Computed values

| Compound | System | Functional | Remark | Result |
|---|---|---|---|---|
| 4H-SiC | hydrogen–magnesium complex (H_i–Mg_Si), ground-state configuration in each charge state | HSE06 | not checked against measurements | CTL (0/-1) referenced to the valence band edge, cell volume changed hydrostatically by -1.5% 0.722 eV; CTL (0/-1) referenced to the valence band edge, cell volume changed hydrostatically by +1.5% 0.712 eV; defect level E(0/-1) − E_v, (001) biaxial strain of -2% 0.709 eV; defect level E(0/-1) − E_v, (001) biaxial strain of +2% 0.579 eV; (0/-1) charge transition level above the VBM at -1% strain under uniaxial stress along [100], most favorable defect orientation 0.687 eV; (0/-1) charge transition level above the VBM at +1% strain under uniaxial stress along [100], most favorable defect orientation 0.692 eV |
| gas-phase reaction Al(C2H5)2(CH3O) + CH3OH → Al(C2H5)(CH3O)2 + C2H6 | - | ωB97X-D3(BJ) | - | ΔS_r(T = 298 K, P = 1 bar) -14.9 J/(mol K); ZPE correction to ΔH_rxn 3.2 kJ/mol |
| gas-phase reaction BI2CH3 + HI → BI3 + CH4 | - | PW6B95-D3(BJ)//ωB97X-D3(BJ) | the same calculation in ωB97M-V missed its lab check on activation energies | H(TS) − H(separated reactants) at 298 K on the singlet (S = 0) surface 107.7 kJ/mol |
| an interstitial O2 molecule in amorphous In-Ga-Zn oxide (In:Ga:Zn = 1:4:1) | mean over sites beside voids | r2SCAN + transition-state theory | a learned potential made the glass; not checked against measurements; it may sooner change its charge at most sites; a lower hop is often missed; one hop doesn't show how mobile it is | log10 of the hop frequency (s⁻¹) of O2 over its lowest migration barrier at 100 °C, q = 0 -16.7; log10 of the hop frequency (s⁻¹) of O2 over its lowest migration barrier at 250 °C, q = 0 -8.4; log10 of the hop frequency (s⁻¹) of O2 over its lowest migration barrier at 400 °C, q = 0 -3.8 |